{"compound": "Cu2HgSnS2Te2", "space_group": "C2", "method": "PET-OMat-S (machine-learned potential)", "bulk modulus B_0 [GPa]": 51}
{"compound": "Nb2Rh", "space_group": "Fmmm", "method": "PET-OMat-S (machine-learned potential)", "bulk modulus B_0 [GPa]": 193}
{"compound": "RePt2SSe5", "space_group": "P3m1", "method": "rVV10", "bulk modulus B_0 [GPa]": 51}
{"compound": "C2H6Cl2STe", "space_group": "P2_1", "method": "rVV10", "bulk modulus B_0 [GPa]": 13}
{"compound": "WCu3Al2", "space_group": "P6_3/mmc", "method": "SevenNet-0 (machine-learned potential)", "bulk modulus B_0 [GPa]": 130}
{"compound": "FeCo7", "space_group": "Cmmm", "method": "MEAM (force field)", "bulk modulus B_0 [GPa]": 204}
{"compound": "L12 Cu3Ag", "method": "SevenNet-0 (machine-learned potential)", "bulk modulus B_0 [GPa]": 118}
{"compound": "TaMo15", "space_group": "Pm-3m", "method": "EAM (force field)", "bulk modulus B_0 [GPa]": 259}
{"compound": "Ba5Hg", "space_group": "C2/m", "method": "r²SCAN", "bulk modulus B_0 [GPa]": 11}
{"compound": "RuCoAg2Al6", "space_group": "P3m1", "method": "PBEsol", "bulk modulus B_0 [GPa]": 128}
{"compound": "ordered Sr0.25Ca0.75O", "space_group": "Pm-3m", "method": "PBEsol+D3", "bulk modulus B_0 [GPa]": 111}
{"compound": "Mg2CdSe2Te", "space_group": "Cmc2_1", "method": "PET-MAD-S 1.6 (machine-learned potential)", "bulk modulus B_0 [GPa]": 44}